Calculated properties

At the the RPA on the bulk modulus (on r2SCAN's orbitals) level, ZnCu2SiSe3S (space group P1, #1) shows a bulk modulus in the random-phase approximation of 72.5 GPa.
According to the RPA on the bulk modulus (on r2SCAN's orbitals), TaOs3 (space group Pm-3m) has a bulk modulus in the random-phase approximation of 356 GPa.